Calculated properties

gaseous InF3(NHMe2) (name: (dimethylamine)trifluoroindium) was studied in binary-encounter-Bethe (BEB) theory on G0W0 levels//ωB97X-D3(BJ) (remark: not checked against measurements), where its σ_ion (total, electron impact, 15 eV) equals 0.616 Å², its σ_ion (total, electron impact, 20 eV) equals 3.34 Å², its σ_ion (total, electron impact, 30 eV) equals 8.08 Å², its σ_ion (total, electron impact, 50 eV) equals 13.1 Å², its σ_ion (total, electron impact, 70 eV) equals 14.9 Å² and its σ_ion (total, electron impact, 100 eV) equals 15.4 Å².
Within r²SCAN, I trapped at a vacancy of Al in TiAlN2 (I41/amd) (remark: not checked against measurements; the small cell strains the interstitial, raising its energy; the lone vacancy reconstructs, with one Ti atom moved from its own site to a site of Al) is found to have a base-10 logarithm of the number of vacancies per host atom needed to bind half of the iodine atoms at 100 °C of -54.2, a base-10 logarithm of the number of vacancies per host atom needed to bind half of the iodine atoms at 400 °C of -30.0 and a base-10 logarithm of the number of vacancies per host atom needed to bind half of the iodine atoms at 800 °C of -18.8.
Within rev-vdW-DF2, the reaction AlH3(N(CH3)3)* → AlH3* + N(CH3)3* on Al/Ru-terminated RuAl(110) (remark: this method missed its lab check; it probably has a faster way to split) is found to have an intrinsic activation energy of the surface step, from the adsorbed reactant of 0.72 eV and a transition-state level on the energy profile, with the gas-phase reactant as zero of -2.99 eV.
Within HSE, a nitrogen–tantalum defect pair (N(O)–Ta(Hf)) in monoclinic HfO2 (O site, CN = 3 (Hf), d_avg = 2.08 Å, M = 1 μB (q = +3), 0 μB (q = +2), metastable at q = +2) (remark: one charge is never the lowest (negative U); the pair isn't bound at some charges) is found to have a generalised configuration coordinate offset ΔQ between the +3 and +2 charge states of 2.91 amu^½ Å and a maximum displacement of any atom between the q = +3 and q = +2 geometries of 0.15 Å.
Within r2SCAN on HSE06 geometries, Tc on Ga's site in beta-Ga2O3 (C2/m) (charge +2, spin 1, on the Ga site with 6 O at a mean 2.00 Å, about C1 symmetry, nucleus: Ga with 4 O at 1.82 to 1.87 Å, 3.39 Å from the atom with the most spin) (remark: the isotropic part lacks core polarization; in a test radical the isotropic part was over 25% off the all-electron value) is found to have an isotropic hf interaction constant a of ⁶⁹Ga of 25.8 MHz and a ⁶⁹Ga anisotropic hyperfine parameter b (A∥ = a + 2b) of 2.08 MHz.
Within r2SCAN+rVV10, the reaction H2O(g) → OH* + H* (dissociative adsorption) at the two atoms of one dimer (bare As and bare As) on clean InAs(001)-(2×4)β2 (top-layer dimer, 2.96 nm² cell) (remark: this method missed its lab check on barriers; a higher saddle may lie on the way) is found to have an energy of the transition state above the separated reactants of 1.92 eV and an Ea,rev of 0.66 eV.
An O atom (bonded to 2 Si at 1.63 to 1.70 Å with an angle of 148°; 2.2 Å from the defect's centre; 1.8 Å into the Si from the interface) at a Si vacancy (charge 0; 2.1 Å into the Si from the interface) in a stack of SiO2 on Si(001) under 1.5% biaxial tensile strain was studied in r2SCAN ΔSCF on HSE06 geometries (remark: atoms' shifts narrowly missed their lab check; one small model of the interface; atoms move off their sites; includes this model's interface dipole), where its O 1s core-level shift with respect to the mean binding energy in the interior of a-SiO2 without the defect equals -1.91 eV.
O-substituted GaP (F-43m, 3.12% O occupancy on the P site, 7.7×10²⁰ cm⁻³) (non-SOC calculation, ordered array of neutral impurities, host at its undoped r2SCAN lattice constants) was studied in TASK on r2SCAN geometries (remark: not checked against measurements), where its theoretical dopant-induced band-gap change ΔEg between host-derived band edges equals 0.123 eV.
Within r2SCAN on HSE06 geometries, N on O's site next to interstitial H in cubic Y2O3 (Ia-3) (charge -1, spin 1/2, about C1 symmetry, nucleus: O with 4 Y at 2.21 to 2.28 Å, 4.42 Å from the atom with the most spin) (remark: this charge is never the stable one) is found to have a ¹⁷O NQCC of -0.96 MHz and a ∫(ρ↑ − ρ↓) dV over the atom's Voronoi cell of 0.064 electrons.
polar orthorhombic (Pca21) HfO2 with Ba on 6.25% of the cation sites and Nb on 12.5% of the cation sites (stress-free, one quasi-random Hf26Nb4Ba2O64 cell, uniform polarization reversal with the polar and spacer layers swapping roles) was studied in r2SCAN+rVV10 (remark: this method missed its lab check; real films switch at far lower fields), where its ideal coercive field from the steepest point of the switching energy profile, forward equals 11.0 MV/cm and its Ec,int from the path's maximum slope, backward direction equals 10.1 MV/cm.
HCO on EtCp-precovered Ir(211) (1.6 EtCp/nm²) (slab cell with a surface area of 1.82 nm²) was studied in RPBE//rev-vdW-DF2 (remark: the same calculation in rev-vdW-DF2 missed its lab check on clean surfaces; the clean surface's cell may differ in width), where its shift in adsorption energy vs. the clean surface (positive if weaker) equals 0.07 eV.
Within r2SCAN ΔSCF, a vacancy of Al next to interstitial H in rhombohedral LaAlO3 (R-3c) (charge -2, atom: Al with 6 O at 1.81 to 1.93 Å, 3.8 Å from the defect) (remark: such values missed their lab check, which had only other elements) is found to have an Al 2p binding energy shift with respect to the pristine bulk of -0.51 eV, an initial-state term of ΔEB(Al 2p) (defective minus perfect crystal) of -0.48 eV and a ΔEB(Al 2p) due to final-state effects (vs. the pristine host) of -0.03 eV.
MoOCl4* on Mo3Si(110) (Si-terminated) with 7.4 Cl per nm² pre-adsorbed (slab cell with a surface area of 1.35 nm²) was studied in RPBE//rev-vdW-DF2 (remark: the same calculation in rev-vdW-DF2 missed its lab check on clean surfaces; the layer rearranges into a higher form than its reference, and a lower one may exist), where its adsorption energy ΔE_ads (exothermic negative) equals 0.48 eV.
Within r2SCAN-D4//ωB97X-D3(BJ), the W(CO)4⁺ + THF + 2 e⁻ channel of gas-phase electron-impact ionization of W(CO)4(thf) (thf: tetrahydrofuran) (remark: not checked against measurements) is found to have an Eth (thermochemical, 0 K) of 9.95 eV.
VAl3 (I4/mmm) (D022 structure, in tension along [110], other stresses relaxed) was studied in r²SCAN, where its true stress σ at a tensile strain of 1% equals 2.99 GPa, its true stress σ at a tensile strain of 2.5% equals 7.03 GPa, its true stress σ at a tensile strain of 5% equals 12.6 GPa, its true stress σ at a tensile strain of 7.5% equals 17.0 GPa, its true stress σ at a tensile strain of 10% equals 20.4 GPa and its true stress σ at a tensile strain of 12.5% equals 22.8 GPa.
Within binary-encounter-Bethe (BEB) theory on G0W0 levels//ωB97X-D3(BJ), gaseous Mg(SiMe3)Cl (name: chloro(trimethylsilyl)magnesium) (remark: not checked against measurements) is found to have a σ_ion (total, electron impact, 70 eV) of 20.0 Å², a σ_ion (total, electron impact, 100 eV) of 18.8 Å², a σ_ion (total, electron impact, 200 eV) of 14.2 Å², a σ_ion (total, electron impact, 500 eV) of 7.98 Å² and a σ_ion (total, electron impact, 1000 eV) of 4.75 Å².